* MgAgCl3 (#162): PBEsol (remark: doubtful) harmonic mean of the directional hole effective masses 1.636 m_0